First-principles data

gas-phase ligand-exchange TS for SiHCl₃ + SiH₂I₂ → SiCl₃I + SiH₃I, singlet path by ωB97X-D3(BJ) → abs(ν_imag) 177 cm⁻¹, Si-Si bond length for the extra bond linking the two reactants 2.96 Å, silicon–silicon Mayer bond order for the additional bond joining the two reactants 0.18, total Hirshfeld charge of the reactant 1 fragment -0.02 e
gas-phase TS for WF₆ + Si(OH)(NH₂)₃ → W(OSi(NH₂)₃)F₅ + HF, singlet path; second reactant: a molecular model of a silanol on nitride; surface modeled: silicon nitride by ωB97X-D3(BJ) → abs(ν_imag) 391 cm⁻¹, total Hirshfeld charge of the reactant 1 fragment -0.11 e
gas-phase ligand-exchange TS for SnCl₂ + Si₂H₆ → SnHCl + SiH₃SiH₂Cl, singlet path by ωB97X-D3(BJ) → abs(ν_imag) 314 cm⁻¹, d(Sn–Si) of the additional bond between the reactants 3.23 Å, order of the additional tin-silicon bond between the two reacting species from Mayer analysis 0.18, total Hirshfeld charge of the reactant 1 fragment 0.06 e
saddle point of the gas-phase C₆H₅NH₂ + SiCl(OSiH₃)₃ → HCl + Si(OSiH₃)₃(NHC₆H₅) reaction, singlet path, step 2 of 2; second reactant: a molecular model of a chloride; surface modeled: silica by ωB97X-D3(BJ) → abs(ν_imag) 503 cm⁻¹, total Hirshfeld charge of the reactant 1 fragment 0.23 e
transition state of the gas-phase protolysis MoH2Cp2 + CH3OH → MoH2(CH3O)Cp + CpH, singlet path by ωB97X-D3(BJ) → abs(ν_imag) 1271 cm⁻¹, total Hirshfeld charge of the reactant 1 fragment 0.09 e
the transition state of the gas-phase protolysis SiH(CH3)3 + HCl → SiCl(CH3)3 + H2, singlet path by ωB97X-D3(BJ) → abs(ν_imag) 642 cm⁻¹, d(Si–H) of the additional bond between the reactants 1.85 Å, order of the additional silicon-hydrogen bond between the two reacting species from Mayer analysis 0.20, total Hirshfeld charge of the reactant 1 fragment 0.28 e
transition state of the gas-phase reaction MoOCl4 + SiF(OSiH3)3 → Mo(OSi(OSiH3)3)Cl4F, singlet path; second reactant: a molecular model of a fluoride; surface modeled: silica by ωB97X-D3(BJ) → abs(ν_imag) 105 cm⁻¹, total Hirshfeld charge of the reactant 1 fragment 0.15 e
transition state of the gas-phase reaction SiCl3(CH2CH2CH3) + cyclo[NHSiH2NHSiH2] → SiCl2(CH2CH2CH3)(cyclo[NSiH2NHSiH2]) + HCl, singlet path; second reactant: a molecular model of a silazane ring of two Si; surface modeled: silicon nitride by ωB97X-D3(BJ) → abs(ν_imag) 127 cm⁻¹, total Hirshfeld charge of the reactant 1 fragment -0.28 e